{"formula": "P-4m2 AlInP2(112) [zincblende (110)] on P-4m2 Ga2AsP(100) [zincblende (110)], fit 3", "xc": "r2SCAN+rVV10", "work of separation [J/m²]": 2.04, "shortest distance across [Å]": 2.34, "interface dipole [eV]": -0.12}
{"formula": "interface between MoSi₂ and ZnSe(001)", "xc": "r2SCAN meta-GGA", "interface energy [J/m²]": 2.07}
{"formula": "BaSnF₆(011̄2) (R3̄) on top of K₂SO₄(010) (Pnma)", "xc": "r2SCAN+rVV10", "work of separation [J/m²]": 0.49, "shortest distance across [Å]": 2.17, "interface dipole [eV]": 0.91}
{"formula": "LaYO₃(110) (Pnma)/Ba₃V₂O₈(0001) (R3̄m)", "xc": "r2SCAN+rVV10 with HSE06 band edges", "valence offset (film less substrate) [eV]": 1.65, "conduction offset (film less substrate) [eV]": 2.66}
{"formula": "Cu(111)/MgSiN₂(100) (β-NaFeO2 type)", "xc": "r2SCAN+rVV10", "spacing [Å]": 1.92}
{"formula": "monolayer MoSSe stacked on monolayer MoS₂", "xc": "r2SCAN+rVV10 with HSE06 band edges", "remark": "this method failed a lab check: barrier for holes", "hole barrier from the lower sheet into the upper [eV]": -0.617}
{"formula": "SiO₀.₈N₀.₈ on a 4H-SiC substrate", "xc": "dielectric-dependent PBE0", "remark": "a learned potential made the glass", "calculated insulator gap [eV]": 6.428}
{"formula": "interface between Ti₃Rh₅ and Si(110)", "xc": "r2SCAN with HSE06 band edges", "remark": "this method failed its lab check", "electron barrier [eV]": 0.63, "hole barrier [eV]": 0.49}